Computed values

Compound	System	Method	Remark	Energy of the molecule beside the bond before it reacts (relative to the free gas and the empty glass) [eV]
amorphous Si2N2O	reaction Si-N + H2O → Si-OH + H-N of one molecule with one Si-N bond, at one 1.87 Å bond picked for a low product, with the attacked Si bonded to 1 O and 3 N, and the leaving N to 3 Si at angles of 89° and 153° to the bond	r2SCAN on r2SCAN+rVV10 geometries	not checked against measurements; a learned potential made the glass	-0.25